First-principles data

## cyclo[C(CH(CH2)2)CHCC(CH3)(O)CHCH] adsorbed on Ru(10-15)
r2SCAN+rVV10//rev-vdW-DF2 results
remark: the same calculation in rev-vdW-DF2 missed its lab check
formation energy taking CH<sub>4</sub>(g), H<sub>2</sub>O(g) and H<sub>2</sub>(g) as reference states: 8.61 eV

## MoF<sub>6</sub> on the (0001) face of hydroxylated hexagonal La<sub>2</sub>O<sub>3</sub> with 10.0 OH/nm², coverage 0.83 per nm², intact
ωB97M-V//r2SCAN+rVV10 results
remark: not checked against measurements; one of several forms of this termination; the surface is metastable, as it has a lower form; a bond of the surface opens
E<sub>ads</sub> (negative for stable adsorption): -3.54 eV

## amorphous MoO3 with 4.1 OH per nm² (a model of molybdenum's native oxide), reaction Ru(tmm)(CO)3 → Ru(tmm)(CO)2* + CO (Ru(tmm)(CO)3 = tricarbonyl(trimethylenemethane)ruthenium), 1.46 nm² cell, gas at 10 Pa
transition-state theory on optB88-vdW//r2SCAN+rVV10 results
remark: r2SCAN+rVV10 missed its lab check on sticking probabilities; a lower path may exist; its electronic state is in doubt; may be too low, as electrons probably enter the slab's coarsely sampled conduction band; one patch of a glass that a learned potential made; with estimated vibrations
log10(r<sub>net</sub> / s⁻¹) per site at 150 °C, competing reactions neglected: -11.5
log10(r<sub>net</sub> / s⁻¹) per site at 250 °C, competing reactions neglected: -9.3
log10(r<sub>net</sub> / s⁻¹) per site at 350 °C, competing reactions neglected: -7.8
log10(r<sub>net</sub> / s⁻¹) per site at 450 °C, competing reactions neglected: -6.7

## m-hafnia, O self-interstitial neighboring the O self-interstitial (O<sub>i</sub>–O<sub>i</sub>), charge +2, C1 symmetry, local vibrational mode: the only one, mainly a stretch of O-O
DFT (r2SCAN) results
remark: its lab check passed, but had no case like this
harmonic vibrational frequency: 890 cm-1
ω<sub>harm</sub> (96-site cell, 1 k-point): 893 cm-1
harmonic vibrational wavenumber after ¹⁶O → ¹⁸O substitution of both defect O atoms: 865 cm-1
harmonic vibrational frequency with one ¹⁶O atom 1.49 Å from the defect's O replaced by ¹⁸O: 866 cm-1